Simulation summary

Calculations on the reaction Si-O + NH3 → Si-NH2 + H-O of one molecule with one Si-O bond in La2Si2O7 in the amorphous state (reaction at Si in 4-fold O coordination, cleaving a representative 1.61 Å bond to O that is linked to 1 Si and 2 La at 95° and 139° to the cleaved bond) with transition-state theory on r2SCAN+rVV10 (remark: not checked against measurements; a learned potential made the glass; other bonds change too; the search is unsure in glasses with a metal; includes the molecule's move from another atom, where it may react more easily; the attacked bond doesn't fully break; no tunnelling or back reaction) yield a decadic logarithm of the rate coefficient in s⁻¹ for a molecule in the site neighbouring the bond at 400 °C of -1.6 and a decadic logarithm of the rate coefficient in s⁻¹ for a molecule in the site neighbouring the bond at 900 °C of 4.8.
Calculations on the reaction Ta-O + H2S → Ta-SH + H-O of one molecule with one Ta-O bond in Ta2O5 in the amorphous state (one bond selected for low E_product, r = 1.94 Å, θ(Ta–O–Ta) = 133°, nearest neighbors of attacked Ta: 6 O, of leaving O: 2 Ta) with transition-state theory on r2SCAN+rVV10 (remark: not checked against measurements; a learned potential made the glass; other bonds change too; may be several orders of magnitude too high; the search is unsure in glasses with a metal; includes the molecule's move from another atom, where it may react more easily; the attacked bond doesn't fully break; a higher saddle may lie on the way; no tunnelling or back reaction) yield a decadic logarithm of the rate coefficient in s⁻¹ for a molecule in the site neighbouring the bond at 25 °C of -46.8.